compound; space group; functional; result; experiment
TiBr3; Fddd; r2SCAN+rVV10; "density 4.26 g/cm³; energy above competing phases 7 meV/atom; cohesive energy 3.77 eV/atom"; "TiBr3 (phase not stated): cohesive energy = 3.41 eV per atom (heats of formation); TiBr3 (rhombohedral, R-3): density = 4.24 g/cm³ (X-ray diffraction)"
In4SnSe2S6; R3m, No. 160; r2SCAN+rVV10; volume 24 Å³/atom; -